Computed values

VRhNi2 (P4/mmm) by r²SCAN -> bulk elastic modulus 250 GPa
ZrTiV3Ir (R3m) by GGA-PBEsol -> bulk elastic modulus 196 GPa
Au2Ag7 (P-31m) by r²SCAN -> bulk elastic modulus 114 GPa
In6Al2As7Sb (P3m1) by PET-OMat-S (machine-learned potential) -> bulk elastic modulus 49 GPa
SrAs2Se2S2 (P1) by GGA-PBEsol -> bulk elastic modulus 21 GPa
MgTiNi (P4/nmm) by PET-OMat-S (machine-learned potential) -> bulk elastic modulus 72 GPa
Hf3Ti4CN6 (R3m) by PET-OMAD-S (machine-learned potential) -> bulk elastic modulus 254 GPa
CsZnAs (C2/m) by GGA-PBEsol -> bulk elastic modulus 21 GPa
Cs2TaBr2I4 (C2/m) by SevenNet-l3i5 (machine-learned potential) -> bulk elastic modulus 8 GPa
ordered Hf0.5Ti0.5S2 (C2/m) by rVV10 -> bulk elastic modulus 41 GPa
Hf7C2N5 (I4/mmm) by GGA-PBEsol -> bulk elastic modulus 273 GPa
Ni5Ge (Cmme) by GGA-PBEsol -> bulk elastic modulus 222 GPa
Nb4W3Mo2 (P-3m1) by GGA-PBEsol -> bulk elastic modulus 248 GPa
Ta3NbB4 (Pm-3m) by PET-OMat-S (machine-learned potential) -> bulk elastic modulus 242 GPa
Cs2CuAuCl6 (I4/mmm) by MACE-MPA-0 (machine-learned potential) -> bulk elastic modulus 14 GPa
BaSr2Si3O9 (R3m) by rigid-ion Morse (force field) -> bulk elastic modulus 145 GPa